| Compound | System | Theory | Remark | Result |
|---|---|---|---|---|
| Si(100)-(2×1) where each dimer bears one OH on one atom and one H on the other, the OH all on the same side of the row | recoil ejection of SiH from the surface, kick along the outward normal to the group SiH as a whole, which has 3 Si-Si bonds to the surface and whose Si lies 2.04 Å below the highest atom, 1.18 nm² cell at 0 K | DFT (r2SCAN) | this method missed its lab check on differences between elements' cohesive energies | frozen-fragment dissociation energy for loss of neutral SiH 6.97 eV |
| amorphous HfO2 with 6.7 OH per nm², then modified (added HF: 6.7 per nm²) | recoil ejection of H2O from the surface, kick along the outward normal to the group H2O as a whole, which has no covalent bonds to the surface and whose H is outermost, 1.19 nm² cell at 0 K | RPBE on r²SCAN geometries | not checked against measurements; a learned potential made the glass | frozen-fragment dissociation energy for loss of neutral H2O 0.67 eV |